| compound | symmetry | case | functional | remark | calculated E_gap [eV] |
|---|---|---|---|---|---|
| Ag4CuAuV2Te8 | I-4m2 | - | HSE06 | - | 1.20 |
| ZrAgPdSn | F4̄3m | - | HISS | - | 0.00 |
| Y₃RhPd₂Ga₃ | P6̄2m | - | HSE06 | - | 0.00 |
| Y2NO | R-3m | (10-10) surface, 9.8 Å film | HSE06 | - | 0.00 |
| InSb₅Te₉ | Cm | - | r2SCAN+D3(BJ) | doubtful: the gap is so narrow that the bands may be crossed or inverted | 0.11 |
| Ba₅ZnIn₂ | - | (010)-oriented film, thickness t ≈ 7 Å (ordered-cell indices), La substitution at the outermost Ba sites | PBEsol | - | 0.00 |
| HfZrAuAg | P4mm | (110)-oriented surface, 12.2 Å thin film | HSE06 | - | 0.00 |
| TaSiP | P4/nmm | - | LDA | - | 0.00 |
| Ga₂S₂Te | Cc | (010)-oriented surface, 10.4 Å thin film | HSE06 | - | 1.74 |
| ordered Cs₀.₂Rb₀.₈Br | Immm | (010)-oriented surface, 10.4 Å thin film | HSE12s | - | 5.35 |
| MgCaO2 | Pmmn | - | mBEEF | - | 5.19 |
| LaPtGa₃ | I4mm | (100)-oriented surface, 8.7 Å thin film | PBEsol | - | 0.00 |
| Ba₂MnB₂O₆ | C2/m | (010)-oriented surface, 8.0 Å thin film | HSE06 | not the ground state | 3.59 |
| PtNi₂ | C2/m | - | HSE06 | - | 0.00 |
| BaSr₂Zn₄ | Immm | (100)-oriented surface, 8.8 Å thin film | PBEsol | - | 0.00 |
| Ca₃PdCu | P2₁/m | (010)-oriented surface, 6.3 Å thin film | HSE12s+SOC | - | 0.00 |
| CaPd₄Sn₂ | I4/mcm | (101)-oriented surface, 5.8 Å thin film | r2SCAN | - | 0.00 |
| Rb₃RhF₆ | P3̄m1 | - | PBEsol | - | 2.19 |
| LaAu2ZnGa | F222 | - | optB88-vdW | doubtful: it relaxed to a cell whose proportions differ from the given one's by over 8% | 0.00 |
| Y₄CuIn | P2₁/m | (010)-oriented surface, 7.0 Å thin film | r2SCAN+SOC | - | 0.00 |
| La3Pt2In3 | P-62m | (10-10) surface, 13.5 Å film | r2SCAN | - | 0.00 |
| Hf₈C₂N₃ | C2/m | (110)-oriented surface, 11.0 Å thin film | HISS | - | 0.00 |
| Sc₂NiAl | P4/mmm | (110)-oriented surface, 6.8 Å thin film | HSE06 | - | 0.00 |
| MnRhP | Pnma | (001)-oriented surface, 14.0 Å thin film | rMS-RPBEl | - | 0.00 |